DFT results

SnTaNbSO$_5$ [Cm] | revTPSS (remark: doubtful: it includes the strain energy of another functional's geometry) | excess enthalpy over a mechanical mixture of Cm SnTaNbO$_6$ and Cm SnTaNbS$_6$: 20.99 meV per atom
SnTaNbS$_5$O [Cm] | revTPSS (remark: doubtful: it includes the strain energy of another functional's geometry) | excess enthalpy over a mechanical mixture of Cm SnTaNbO$_6$ and Cm SnTaNbS$_6$: 13.89 meV per atom